r2SCAN+rVV10 gives a C atom (bonded to 3 H and C; one of 6 alike) of intact adsorbed 2,2,6,6-tetramethyl-3,5-heptanedione (enol) on bare Mo(110) surface (coverage 0.65 per nm²) a shortest bond length C-H of 1.09 Å, a longest bond length C-H of 1.10 Å, a bond length C-C of 1.53 Å and a height above the adsorbate-free surface's top heavy atom of 3.6 Å.
r2SCAN+rVV10 predicts that a C atom (in CH3O; bonded to 3 H and O) of reacted MeOH (split into CH3O (on Y) and H (on O)) on clean bixbyite Y2O3(111) surface (coverage 0.52 per nm²) (remark: other products may be lower) has a shortest bond length C-H of 1.10 Å, a longest bond length C-H of 1.11 Å, a bond length C-O of 1.40 Å and a height above the adsorbate-free surface's top heavy atom of 1.4 Å.
r2SCAN+rVV10 gives a C atom (in C5H13InNO; bonded to 2 H, N and C) of the adsorbed product of the step O-InMe(dmp)* + H2O → O-In(OH)(dmp)* + CH4 (earlier: InMe2(dmp) binds at O-H and loses Me as CH4; dmp = 3-dimethylaminopropyl) on (0001)-oriented wurtzite-phase ZnO, surface-hydroxylated to 5.6 bridging OH groups/nm² (coverage 0.92 per nm²) (remark: the slab has an unscreened polarization field; the product may have lower forms) a shortest bond length C-H of 1.09 Å, a longest bond length C-H of 1.10 Å, a bond length C-N of 1.47 Å, a bond length C-C of 1.53 Å and a height above the adsorbate-free surface's top heavy atom of 3.9 Å.
r2SCAN+rVV10 gives a C atom (bonded to 3 H and Ga; one of 3 alike) of intact adsorbed GaMe3 on clean anatase TiO2(101) (coverage 0.86 per nm²) a shortest bond length C-H of 1.09 Å, a longest bond length C-H of 1.10 Å, a bond length C-Ga of 1.99 Å and a height above the adsorbate-free surface's top heavy atom of 1.8 Å.
r2SCAN+rVV10 predicts that a C atom (bonded to 3 H and O; one of 4 alike) of intact adsorbed Ti(OMe)4 on bare Rh(111) (coverage 1.01 per nm²) has a shortest bond length C-H of 1.09 Å, a longest bond length C-H of 1.10 Å, a bond length C-O of 1.42 Å and a height above the adsorbate-free surface's top heavy atom of 2.9 Å.
r2SCAN+rVV10 gives a C atom (in C5H14NOSn; bonded to 3 H and C; one of 2 alike) of the adsorbed product of the step O-Sn(iPr)(NMe2)2* + H2O → O-Sn(iPr)(NMe2)(OH)* + HNMe2 (earlier: Sn(iPr)(NMe2)3 binds at O-H and loses NMe2 as HNMe2) on amorphous InGaZnO4 with 6.9 OH per nm² (coverage 0.86 per nm²) (remark: one small patch, and a learned potential made the glass; the surface is metastable, as it has a lower form; the product may have lower forms) a shortest bond length C-H of 1.09 Å, a longest bond length C-H of 1.10 Å, a bond length C-C of 1.52 Å and a height above the adsorbate-free surface's top heavy atom of 2.6 Å.